DD-PBE0 on HSE06 geometries gives P on Si's site next to P on Si's site in α-quartz SiO2 (P3221) (charge +1, spin 1/2, about C1 symmetry, nucleus: Si with 4 O at 1.60 to 1.64 Å, 3.01 Å from the atom with the most spin) (remark: this charge is never the stable one; the isotropic part lacks core polarization) a ²⁹Si a_iso of 3.63 MHz and an axial component b of the ²⁹Si hyperfine tensor (A∥ = a + 2b) of -0.79 MHz.

PBEsol on HSE06 geometries predicts that the C-O pair (C_i–O_i) in diamond cubic elemental silicon (Fd-3m) (charge +1, spin 1/2, about Cs symmetry, nucleus: Si with 4 Si at 2.33 to 2.36 Å, 3.16 Å from the atom with the most spin, mean of 2 alike) (remark: sensitive to the k-mesh; the isotropic part lacks core polarization) has a ²⁹Si a_iso of -14.4 MHz and an axial component b of the ²⁹Si hyperfine tensor (A∥ = a + 2b) of -3.76 MHz.

r2SCAN on HSE06 geometries predicts that the P-vacancy pair (P_Si–V_Si) in 4H-carborundum (P6_3mc) (4H polytype, charge -1, spin 1, on the hexagonal site of Si and the quasi-cubic site of Si, about Cs symmetry, nucleus: Si with 4 C at 1.83 to 1.90 Å, 1.83 Å from the atom with the most spin, mean of 2 alike) (remark: the isotropic part lacks core polarization) has a ²⁹Si a_iso of 14.2 MHz and an axial component b of the ²⁹Si hyperfine tensor (A∥ = a + 2b) of 0.25 MHz.

r2SCAN on HSE06 geometries predicts that the C-vacancy pair (C_Si–V_N) in β-trisilicon tetranitride (charge -2, spin 1/2, on the N site with 3 Si at a mean 1.74 Å, about C1 symmetry, nucleus: Si with 4 N at 1.72 to 1.77 Å, 3.05 Å from the atom with the most spin) (remark: the isotropic part lacks core polarization) has a ²⁹Si a_iso of -28.1 MHz and an axial component b of the ²⁹Si hyperfine tensor (A∥ = a + 2b) of -2.83 MHz.